ZnPb4Se2Te3 in I-4m2, on the lattice of ZnHg4Se2Te3 by r²SCAN => DOS within ~0.2 eV of E_F 0.098 states/eV per atom
Ti₃TaO in Pm3̄m by N12 => DOS within ~0.2 eV of E_F 0.841 states/eV per atom, G_VRH 59.07 GPa, Young's modulus E in the Hill approximation 159.5 GPa, second-order elastic constant C11 223.5 GPa, second-order elastic constant C12 154.6 GPa, second-order elastic constant C44 84.74 GPa
SrAu2GaSn in Imm2 by OFR2 => DOS within ~0.2 eV of E_F 0.454 states/eV per atom
BaZrAs₂ in P6₃/mmc by MS-PBEl => DOS within ~0.2 eV of E_F 0.176 states/eV per atom
Nb₆PdGa in Pm3̄ by SOGGA => DOS within ~0.2 eV of E_F 1.482 states/eV per atom
Ta₄WRe in P4/mmm by HSEsol => DOS within ~0.2 eV of E_F 0.527 states/eV per atom
Zr₄LiCu in Cmmm by LDA => DOS within ~0.2 eV of E_F 0.654 states/eV per atom
ordered Cs₀.₅Rb₀.₅CdBi in P4mm, on the lattice of CsRbMg2Bi2 by HSE06 => DOS within ~0.2 eV of E_F 0.065 states/eV per atom
Zr₂WSi₂ in P4/mbm by vdW-DF-cx => DOS within ~0.2 eV of E_F 0.337 states/eV per atom
TiAg5 in P4/mmm by PBEsol => DOS within ~0.2 eV of E_F 0.675 states/eV per atom, G_VRH 30.09 GPa, Young's modulus E in the Hill approximation 83.40 GPa, second-order elastic constant C11 151.1 GPa, second-order elastic constant C12 96.80 GPa, second-order elastic constant C13 114.1 GPa
ordered Sn₀.₅Ge₂.₅C in R3m, +1.5% biaxial strain in the (0001) plane, other dimensions held by TPSS => DOS within ~0.2 eV of E_F 0.093 states/eV per atom
NbCu₂ in P6/mmm, on the lattice of NbAu2 by r2SCAN+rVV10 => DOS within ~0.2 eV of E_F 0.374 states/eV per atom, avg. Fermi velocity v_F 4.181 10⁵ m/s
NbAu5 in Cmmm by TM => DOS within ~0.2 eV of E_F 0.862 states/eV per atom
Sc₂Cu₃In₂ in R3̄m by optB88-vdW => DOS within ~0.2 eV of E_F 0.634 states/eV per atom
LaRhAl4Si2 in P4/mmm, on the lattice of SrRhAl4Si2 by r²SCAN => DOS within ~0.2 eV of E_F 0.286 states/eV per atom
La2SnN in R-3m, on the lattice of Y2SnN by rev-vdW-DF2 => DOS within ~0.2 eV of E_F 0.555 states/eV per atom, avg. Fermi velocity v_F 4.200 10⁵ m/s